Computed values

At the vdW-DF3-opt2 level, a (11-20) slab of dimolybdenum carbide (Mo2C) (about 10 Å thick) shows a work function of 4.4 eV. At the r2SCAN level, the (110) surface of Sc5Co4Sn (space group P4/mmm) (8.7 Å film) (remark: doubtful) shows a work function of 4.0 eV. According to r2SCAN+rVV10, the (11-20) surface of FePt2Ni2 (space group R3m) (8.0 Å film) has a work function of 4.8 eV. At the r2SCAN level, the Ni6Zn2C (111) surface (space group Fm-3m) (16.6 Å film) shows a work function of 5.2 eV. At the r2SCAN level, the W7Ni6 (10-11) surface (space group R-3m) (8.1 Å film) shows a work function of 4.6 eV. According to PBEsol+SOC, the K2NiCl4 (001) surface (space group I4/mmm) (15.0 Å film) (remark: doubtful) has a work function of 4.5 eV. At the optB86b-vdW level, the (110) surface of SrRh2SiGe (space group P4/nmm) (4.2 Å film) shows a work function of 3.8 eV. According to PBEsol, the LaPtAs (110) surface (space group I41md) (8.9 Å film) has a work function of 3.7 eV.